Calculated properties

Formula, Symmetry, Case, Functional, Remark, Minimum principal value of the onsite force-constant tensor Φii of the calcium atom [eV/Å²], Middle eigenvalue of the on-site force-constant matrix of Ca [eV/Å²], on-site force constant of Ca along the stiffest direction [eV/Å²]
wurtzite zinc(II) oxide, P63mc, "point defect Ca(Zn), neutral", PBEsol, -, 10.4, 12.6, 12.6
rhombohedral ZnInGaO4 (indium gallium zinc oxide), R3m, "point defect Ca(Ga), ordered model, charge -1", HSE06, its small supercell probably lowers the symmetry, 14.5, 15.0, 15.1
β-gallium(III) oxide, -, "point defect Ca(Ga), octahedral Ga site, charge -1", r2SCAN, -, 10.7, 16.4, 17.8
zinc-blende GeSi, -, "point defect Ca(Si), ordered model, charge -2, Ca relaxed off the site", HSE06, "from a small supercell, whose images affect the defect strongly", 4.1, 4.1, 9.9
rutile stannic oxide, P42/mnm, "point defect Ca(Sn), charge -2", PBEsol, -, 8.5, 14.1, 16.8